First-principles data

crystal; case; theory; H···A distance (A = nearest acceptor faced by O–H, here O) [Å]; D···A distance (O–H···O, nearest acceptor faced by the bond) [Å]; ∠O–H···O (nearest acceptor faced by O–H) [deg]
α-quartz SiO2; C incorporated on the Si sublattice paired with the H interstitial (C_Si–H_i), charge +1, C1 symmetry, atom: the defect's H, with 1 O as neighbours; DFT (r2SCAN); 2.18; 3.15; 174